| Crystal | Symmetry | Functional | B0 [GPa] | lab value |
|---|---|---|---|---|
| MgO | Fm-3m | r2SCAN+U | 167 | bulk modulus = 162.8 GPa (single crystal, adiabatic, ultrasonic) |
| monoclinic AgMg₂InS₄ | Cm, #8 | r²SCAN | 55 | - |
| monoclinic barium gallate (BaGa₂O₄) | P2₁/c, #14 | r²SCAN | 81 | - |
| tetragonal CdZnGe₂Sb₄ | I4̄, #82 | r2SCAN+rVV10 | 52 | - |